Calculated properties

Q: What does r2SCAN meta-GGA give for Ba₂Cu₃Ge₅ (Ibam)?
A: The DOS at the Fermi level is 0.31 per eV per atom.

Q: What does r2SCAN meta-GGA give for Zr13S24 (P-1)?
A: The DOS at the Fermi level is 0.34 per eV per atom.

Task: estimate the r2SCAN meta-GGA result for Zr₆AuTe₂ (P6̄2m).
Answer: DOS at the Fermi level 0.49 per eV per atom

Task: estimate the r2SCAN meta-GGA result for TbRhIn₅ (P4/mmm).
Answer: DOS at the Fermi level 0.29 per eV per atom

Task: estimate the r2SCAN meta-GGA result for GaCr₃VSe₈ (R3m).
Answer: DOS at the Fermi level 0.32 per eV per atom

Task: estimate the r2SCAN meta-GGA result for CuRh2Se4 (Fd-3m).
Answer: DOS at the Fermi level 0.75 per eV per atom

Task: estimate the r²SCAN+rVV10 result for ordered LaTe₀.₅S₀.₅ (R3̄m).
Answer: DOS at the Fermi level 0.30 per eV per atom

Task: estimate the r2SCAN meta-GGA result for MgAl₅S₈ (F4̄3m).
Answer: DOS at the Fermi level 0.17 per eV per atom

Task: estimate the r2SCAN meta-GGA result for Pd4Pt4Al (I4/mmm).
Answer: DOS at the Fermi level 1.01 per eV per atom

Task: estimate the r2SCAN meta-GGA result for Pd₂MnGa (I4/mmm).
Answer: DOS at the Fermi level 0.38 per eV per atom

Task: estimate the r2SCAN meta-GGA result for Mg₆NiRh₅ (Immm).
Answer: DOS at the Fermi level 0.44 per eV per atom

Q: What does r2SCAN meta-GGA give for Ta₄GaC₂P (P6̄m2)?
A: The DOS at the Fermi level is 0.31 per eV per atom.

Q: What does r2SCAN meta-GGA give for BaMnAgP (P4/nmm)?
A: The DOS at the Fermi level is 0.32 per eV per atom.

Task: estimate the r2SCAN meta-GGA result for La₃Rh₄Si₄ (Immm).
Answer: DOS at the Fermi level 0.49 per eV per atom

Q: What does r2SCAN meta-GGA give for LaScAl₂ (P4/mmm)?
A: The DOS at the Fermi level is 0.49 per eV per atom.

Q: What does r2SCAN meta-GGA give for ScCo₄Zn (F4̄3m)?
A: The DOS at the Fermi level is 0.98 per eV per atom.